orthorhombic Ga2Rh5As (space group Pbam), r2SCAN-relaxed structure, c < a < b
functional: r²SCAN + Boltzmann transport with a constant mean free path
remark: not checked against measurements
orbital magnetoresistance with the field perpendicular to the current (three-axis average, field × mean free path = 100 T nm): 2.4 %
orbital magnetoresistance with the field perpendicular to the current (three-axis average, field × mean free path = 1000 T nm): 55 %
orbital magnetoresistance with field parallel to current (average of three axes, B times mean free path = 100 T nm): 1.2 %
orbital magnetoresistance with field parallel to current (average of three axes, B times mean free path = 1000 T nm): 23 %

C40 TaSi2 (space group P6222), r2SCAN structure
functional: HSE06 + Boltzmann transport with a constant mean free path
remark: not checked against measurements
orbital magnetoresistance with the field perpendicular to the current (three-axis average, field × mean free path = 100 T nm): 0.69 %
orbital magnetoresistance with the field perpendicular to the current (three-axis average, field × mean free path = 1000 T nm): 26 %
orbital magnetoresistance with field parallel to current (average of three axes, B times mean free path = 100 T nm): 0.47 %
orbital magnetoresistance with field parallel to current (average of three axes, B times mean free path = 1000 T nm): 17 %